Simulation summary

Within GLLB-SC, Te substituting for S in 2H-MoS2 (P63/mmc) (1 in 16) is found to have a calculated maximum gap around the Fermi energy of 1.133 eV and a calculated electronic gap between occupied and empty levels of 1.133 eV.
Within PBE, the (11-20) facet of CaMn2P2 (P-3m1) (3.7 Å slab) is found to have an electron work function of 3.37 eV.
Within MACE-MPA-0 (machine-learned potential), Pb4SnTe2S3 (C2/m) is found to have a Voigt–Reuss–Hill shear modulus of 20.49 GPa, a Young's modulus (Voigt–Reuss–Hill average) of 52.67 GPa, a highest zone-center phonon frequency of the computed cell of 199.1 1/cm and a ΔH_mix relative to Pb4SnTe5 (C2/m) and Pb4SnS5 (C2/m) of 27.39 meV per atom.
A neutral silicon vacancy (V(Si)) (site 2 of 2) in LaSi2TaO8 (I-4m2) (48-atom simulation cell, with respect to the elemental phases) was studied in optB88-vdW (remark: doubtful: it includes the strain energy of another functional's geometry), where its formation enthalpy equals 8.80 eV.
The (001) facet of α-cristobalite SiO2 (P41212) (10.6 Å slab) was studied in PBEsol, where its specific surface energy equals 2.06 J/m². In experiments on SiO2 (phase not stated), the mean surface energy is 0.2577 J/m² (powder, filler surface in air, sum of dispersion and polar components, gravimetric wetting measurement).
A substitutional carbon impurity at the nitrogen site (C(N)) (1-fold site) in GaAlNAs (P3m1) (25% C substitution) was studied in MS2, where its near-Fermi-level density of states (DOS, window half-width ≈ 0.4 eV) equals 0.153 states/eV per atom.
Within r2SCAN+D4, the (10-10) facet of hexagonal CdTe (4.0 Å slab) is found to have a specific surface energy of 0.29 J/m².
The (11-20) facet of ordered Sn0.2Ge0.8Se0.2Te0.8 (R3m) (8.4 Å slab) was studied in PBE (remark: doubtful: it includes the strain energy of another functional's geometry), where its specific surface energy equals 0.20 J/m².
Within PBE, ordered InSb0.25As0.5P0.25 (P-42m) is found to have a mean atomic volume of 30.2 A^3/atom.
Within PBE, Ru2Al3 (I4/mmm) is found to have a near-Fermi-level density of states (DOS, window half-width ≈ 0.4 eV) of 0.328 states/eV per atom.
Within r2SCAN+rVV10, a neutral aluminum vacancy (V(Al)) in RuCoAl2 (Fm-3m) (32-atom simulation cell) is found to have a near-Fermi-level density of states (DOS, window half-width ≈ 0.4 eV) of 0.735 states/eV per atom.
Within HSE06@PBE, a two-dimensional (2D) nanosheet of GeBiSbTe3Se is found to have a calculated band-gap energy of 1.14 eV.
The (001) facet of TiGeO4 (P-421m) (5.9 Å slab) was studied in PBEsol, where its specific surface energy equals 1.08 J/m².
The (100) facet of LiBGeO4 (I-4) (6.8 Å slab) was studied in LDA, where its ionisation energy equals 7.47 eV.
The (10-10) surface of PdAuSn2 (P-3m1) (11.0 Å film) was studied in PBE, where its mean nearest-neighbour distance equals 2.760 angstrom, its film thickness measured between the outermost atomic centers equals 9.413 angstrom and its shortest interatomic distance equals 2.729 angstrom.
A (100)-oriented film of TaZrN (about 8 Å thick, with aluminum in place of the outermost zirconium) was studied in PBEsol, where its mean nearest-neighbour distance equals 2.089 angstrom, its geometric thickness (center to center of the outermost atoms) equals 5.887 angstrom and its nearest-neighbour distance from a substitution site to the rest of the slab equals 1.950 angstrom.
Within PBE, a neutral carbon vacancy (V(C)) (next to 3 Si and 1 Sn) in ordered Sn0.125Si0.875C (F-43m) (32-atom simulation cell, with respect to the elemental phases) (remark: doubtful: it includes the strain energy of another functional's geometry) is found to have a formation enthalpy of 2.03 eV.
A neutral hydrogen interstitial (H(i)) in α-NaAlO2 (52-atom simulation cell) was studied in PBE, where its total spin moment m_s of the cell equals 1 Bohr magnetons and its max. atomic spin moment m_s equals 0.502 Bohr magnetons.
HfTaRe (Imma) was studied in PBE, where its mean atomic volume equals 18.7 A^3/atom.
Within r2SCAN+rVV10, the (11-20) facet of PbCdSeTe (R3m) (8.5 Å slab) (remark: doubtful: it includes the strain energy of another functional's geometry) is found to have a specific surface energy of 0.40 J/m².
Within r2SCAN, a substitutional phosphorus impurity at the oxygen site (P(O)) (site 1 of 4) in ordered YTa0.5Nb0.5O4 (C2) (1/16 substitution) is found to have a substitutional energy of 7.70 eV.
Within PBEsol, a substitutional bismuth impurity at the strontium site (Bi(Sr)) in tetragonal SrHfO3 (1/8 substitution) is found to have a total spin moment m_s of the cell of 1 Bohr magnetons and a max. atomic spin moment m_s of 0.512 Bohr magnetons.
The (010) facet of HfZrTiN3 (Imm2) (6.7 Å slab) was studied in PBEsol, where its mean nearest-neighbour distance equals 2.142 angstrom, its film thickness measured between the outermost atomic centers equals 4.608 angstrom and its shortest interatomic distance equals 2.023 angstrom.
The (11-20) surface of MgZnO2 (P3m1) (8.2 Å film) was studied in LDA (remark: doubtful: it includes the strain energy of another functional's geometry), where its specific surface energy equals 1.55 J/m².